NbSe4W in #6 by GFN1-xTB (tight binding) (remark: without LO-TO splitting) → highest zone-center phonon frequency 292 cm⁻¹